hybrid DFT (HSE06) predicts that the (010) surface of BaSnO3 [C2/c] (10.4 Å film) has an electron affinity of 2.00 eV. Experiment gives BaSnO3 (Pm-3m) an electron affinity of 3.91 eV.